Computed values

* amorphous Ga2O3, Ga atom (bonded to 4 O; 2.99 Å from the defect) at interstitial H (charge -1; as H on metal; nearest metals Ga at 1.5 Å, Ga at 2.2 Å, Ga at 2.7 Å, Ga at 2.8 Å and Ga at 2.9 Å): LAK on r2SCAN geometries (remark: such values missed their lab check; a learned potential made the glass; usually not the lowest form at this charge) quadrupole coupling C_Q of ⁷¹Ga 6.2 MHz
* Si-C bond of Si(OH)3-CH2F cleaved by water in aqueous solution (a cluster model of an as-made or plasma-treated low-k film), 3 further explicit waters, in pure water, associative path: PBE0-D3(BJ)/SMD//B3LYP-D4 (remark: this method missed its lab check) Gibbs energy barrier at 25 °C (largest rise from the reactants or any minimum reached first) 175.5 kJ/mol, log10 of the Eyring rate per bond in s⁻¹ (25 °C, in pure water) -18.0